First-principles data

r²SCAN+rVV10 run on amorphous phase of Zn₂SiO₄, reaction Si-O + NH3 → Si-NH2 + H-O of one molecule with one Si-O bond, FS, typical bond of 1.64 Å, Si bonded to 4 O, leaving O to 1 Si and 2 Zn at 121° and 125° to it (remark: a learned potential made the glass; other bonds change too) finished: distance from the attacked Si to the leaving O = 2.62 Å, distance from the attacked Si to the molecule's N = 1.77 Å, distance from the molecule's N to the transferred H = 3.00 Å, distance from the leaving O to the transferred H = 0.97 Å
r²SCAN+rVV10 run on Si₂₈B₆P₄O₇₅ model of BPSG with three B and two P for every 14 Si, reaction Si-O + CH3OH → Si-OCH3 + H-O of one molecule with one Si-O bond, one 1.61 Å bond taken as typical, in a 137° Si–O–Si linkage with 4 O on the attacked Si and 2 Si on the leaving-group O, once the product has formed (remark: the glass is a bond-switching model) finished: distance from the attacked Si to the leaving O = 4.19 Å, distance from the attacked Si to the molecule's O = 1.62 Å, distance from the molecule's O to the transferred H = 2.89 Å, distance from the leaving O to the transferred H = 0.97 Å
r²SCAN+rVV10 run on amorphous phase of Na₂Si₂O₅, reaction Si-O + HF → Si-F + H-O of one molecule with one Si-O bond, pre-reaction complex at a representative 1.61 Å Si–O bond, attacked Si coordinated by 4 O, leaving O by 2 Si at 162° to that bond (remark: a learned potential made the glass; other bonds change too) finished: distance from the attacked Si to the leaving O = 1.65 Å, distance from the attacked Si to the molecule's F = 3.09 Å, distance from the molecule's F to the transferred H = 0.96 Å, distance from the leaving O to the transferred H = 1.67 Å
r²SCAN+rVV10 run on SiO₂ glass with six Si atoms per OH group (represented by Si₃₆O₇₅H₆), reaction Si-OH + HBr → Si-Br + H2O of one molecule with one Si-OH bond, at one 1.62 Å bond picked for a low product, with the attacked Si bonded to 4 O, and the leaving O to 1 H and 1 Si at an angle of 118° to the bond, at the transition state (remark: the glass is a bond-switching model) finished: distance from the attacked Si to the leaving O = 1.93 Å, distance from the attacked Si to the molecule's Br = 2.43 Å, distance from the molecule's Br to the transferred H = 2.25 Å, distance from the leaving O to the transferred H = 0.98 Å
r²SCAN+rVV10 run on organosilicate glass (SiCOH) with CH2 as a quarter of its bridges (modelled as Si32C16O48H32), reaction Si-O + H2S → Si-SH + H-O of one molecule with one Si-O bond, at one 1.63 Å bond picked for a low transition state, with the attacked Si bonded to 3 O and 1 C, and the leaving O to 2 Si at an angle of 138° to the bond, at the transition state (remark: the glass is a bond-switching model) finished: distance from the attacked Si to the leaving O = 2.34 Å, distance from the attacked Si to the molecule's S = 2.25 Å, distance from the molecule's S to the transferred H = 2.03 Å, distance from the leaving O to the transferred H = 0.98 Å
r²SCAN+rVV10 run on SiO₂ in a low-density amorphous state, reaction Si-O + H2 → Si-H + H-O of one molecule with one Si-O bond, product state for one 1.63 Å Si–O bond chosen for a low-energy transition state, attacked Si bonded to 4 O, leaving O bonded to 2 Si with a bond angle of 125° (remark: the glass is a bond-switching model) finished: distance from the attacked Si to the leaving O = 2.70 Å, distance from the attacked Si to the molecule's attacking H = 1.46 Å, distance from the molecule's attacking H to the transferred H = 2.55 Å, distance from the leaving O to the transferred H = 0.97 Å
r²SCAN+rVV10 run on methylated silica glass (SiCOH) with equal numbers of methyl groups and Si atoms (simulation cell Si₂₂C₂₂O₃₃H₆₆), reaction Si-O + H2S → Si-SH + H-O of one molecule with one Si-O bond, selected typical bond: 1.63 Å, target Si coordination: 3 O and 1 C, leaving O coordination: 2 Si, bond angle at that O: 133°, reported for the transition state (remark: the glass is a bond-switching model) finished: distance from the attacked Si to the leaving O = 1.97 Å, distance from the attacked Si to the molecule's S = 2.39 Å, distance from the molecule's S to the transferred H = 2.00 Å, distance from the leaving O to the transferred H = 1.01 Å
r²SCAN+rVV10 run on amorphous Si₄₀O₇₀ (SiOₓ, x = 1.75), reaction Si-O + HBr → Si-Br + H-O of one molecule with one Si-O bond, at one 1.65 Å bond picked for a low transition state, with the attacked Si bonded to 3 O and 1 Si, and the leaving O to 2 Si at an angle of 135° to the bond, with the molecule beside it, before it reacts (remark: the glass is a bond-switching model) finished: distance from the attacked Si to the leaving O = 1.66 Å, distance from the attacked Si to the molecule's Br = 3.57 Å, distance from the molecule's Br to the transferred H = 1.45 Å, distance from the leaving O to the transferred H = 2.84 Å
r²SCAN+rVV10 run on amorphous phase of Y₂Si₂O₇, reaction Si-O + HF → Si-F + H-O of one molecule with one Si-O bond, transition state for attack on a representative 1.67 Å Si–O bond, attacked Si coordinated by 4 O, leaving O by 2 Si at 123° to that bond (remark: a learned potential made the glass; other bonds change too; the highest of 2 saddles; the H passes by way of another atom; a higher saddle may lie on the way) finished: distance from the attacked Si to the leaving O = 2.23 Å, distance from the attacked Si to the molecule's F = 1.74 Å, distance from the molecule's F to the transferred H = 2.12 Å, distance from the leaving O to the transferred H = 0.97 Å
r²SCAN+rVV10 run on amorphous SiOCN with 11% H (modelled as Si40O40N18C10H14), reaction Si-O + CH3OH → Si-OCH3 + H-O of one molecule with one Si-O bond, at one 1.68 Å bond picked for a low product, with the attacked Si bonded to 2 O, 1 N and 1 C, and the leaving O to 2 Si at an angle of 153° to the bond, in the product (remark: the glass is a bond-switching model) finished: distance from the attacked Si to the leaving O = 3.06 Å, distance from the attacked Si to the molecule's O = 1.65 Å, distance from the molecule's O to the transferred H = 1.48 Å, distance from the leaving O to the transferred H = 1.00 Å